First-principles data

Compound & System & Functional & Remark & Electron affinity measured from the bulk EC to the mean of the two surface vacuum levels [eV] \\
\hline
nonpolar o-phase (Pbcn) HfO2 (010) film with 6 layers of metal ions and vacuum on both sides & indexed on a 4.9 × 5.7 × 5.2 Å cell, bare & r²SCAN+rVV10 & not checked against measurements; the k-mesh can miss a band edge & 2.45 \\